At the harmonic transition-state theory on r²SCAN+rVV10//rev-vdW-DF2 level, the reaction Ru(C2H5)Cp(CO)* → Ru(C2H5)(Cp)* + CO* on Ru(10-11) (remark: the same calculation in rev-vdW-DF2 missed its lab check on barriers; a bond is so stretched that an adsorbate may be little more than its pieces; the barrier may be far too high, as the path may not begin at the reactant's lowest pose; the path may not begin at the reactant's pose) shows a log₁₀ of the forward rate constant k_f (s⁻¹) at 200 °C of 2.4, a log₁₀ of the forward rate constant k_f (s⁻¹) at 300 °C of 4.2 and a log₁₀ of the forward rate constant k_f (s⁻¹) at 400 °C of 5.4.